* orthorhombic PbZrF₆ (110) (Cmme, No. 67), thickness t = 12.5 Å: DFT-r2SCAN surface energy σ 0.4 J m⁻²